First-principles data

r2SCAN gives Cu3Zn2 [Fdd2] a free-carrier plasma energy without interband screening of 7.25 eV, a lowest of the three principal unscreened plasma energies of 6.69 eV, a lowest plasmon excitation energy of 13.01 eV, a quasi-static Q_LSPR (−ε1/ε2) at 633 nm of 0.80, a solar absorptance αs (opaque) of 27 % and a luminous transmittance of a 10 nm thick film of 25 %.
r2SCAN predicts that NpSi3 [Pm-3m] has a free-carrier plasma energy without interband screening of 3.20 eV, a lowest plasmon excitation energy of 17.92 eV, a quasi-static Q_LSPR (−ε1/ε2) at 633 nm of 0.21, a solar absorptance αs (opaque) of 35 %, a luminous transmittance of a 10 nm thick film of 12 % and an average imaginary part of the interband relative permittivity (800–2500 nm) of 54.
r2SCAN gives Sc5Pd2Al4 [Pbam] a free-carrier plasma energy without interband screening of 2.91 eV, a lowest of the three principal unscreened plasma energies of 1.63 eV, a lowest plasmon excitation energy of 13.33 eV, a quasi-static Q_LSPR (−ε1/ε2) at 633 nm of 0.03, a solar absorptance αs (opaque) of 42 % and a luminous transmittance of a 10 nm thick film of 22 %.
r2SCAN predicts that Y2RuGa [P4/mmm] has a free-carrier plasma energy without interband screening of 4.89 eV, a lowest of the three principal unscreened plasma energies of 4.69 eV, a lowest plasmon excitation energy of 13.03 eV, a quasi-static Q_LSPR (−ε1/ε2) at 633 nm of 0.02, a solar absorptance αs (opaque) of 45 % and a luminous transmittance of a 10 nm thick film of 26 %.
r2SCAN predicts that Ba2Ni2Cu [Immm] has a free-carrier plasma energy without interband screening of 3.04 eV, a lowest of the three principal unscreened plasma energies of 1.79 eV, a lowest plasmon excitation energy of 8.27 eV, a solar absorptance αs (opaque) of 46 %, a luminous transmittance of a 10 nm thick film of 29 % and a hyperbolic bandwidth of 0.00 eV.
r2SCAN+rVV10 predicts that Nb2S [P4/nmm] has a free-carrier plasma energy without interband screening of 3.68 eV, a lowest of the three principal unscreened plasma energies of 2.24 eV, a lowest plasmon excitation energy of 22.27 eV, a quasi-static Q_LSPR (−ε1/ε2) at 633 nm of 0.04, a solar absorptance αs (opaque) of 41 % and a luminous transmittance of a 10 nm thick film of 25 %.
r2SCAN gives SrAgGa6 [P4/mmm] a free-carrier plasma energy without interband screening of 5.34 eV, a lowest of the three principal unscreened plasma energies of 3.60 eV, a lowest plasmon excitation energy of 13.43 eV, a quasi-static Q_LSPR (−ε1/ε2) at 633 nm of 0.22, a solar absorptance αs (opaque) of 33 % and a luminous transmittance of a 10 nm thick film of 22 %.
r2SCAN predicts that RbZn13 [Fm-3c] has a free-carrier plasma energy without interband screening of 3.47 eV, a lowest plasmon excitation energy of 10.84 eV, a quasi-static Q_LSPR (−ε1/ε2) at 633 nm of 0.44, a solar absorptance αs (opaque) of 30 %, a luminous transmittance of a 10 nm thick film of 13 % and an average imaginary part of the interband relative permittivity (800–2500 nm) of 66.